Calculated properties

Task: estimate the HISS result for Tl2CuAgS2 (P-4m2) (remark: doubtful: it includes the strain energy of another functional's geometry).
Answer: enthalpy of mixing ΔH_mix from the P4/nmm end members TlCuS and TlAgS 39.21 meV per atom

Task: estimate the WC result for Ag3CuS4Tl4 (I-42m) (remark: doubtful: it includes the strain energy of another functional's geometry).
Answer: enthalpy of mixing ΔH_mix from the P4/nmm end members TlCuS and TlAgS 13.96 meV per atom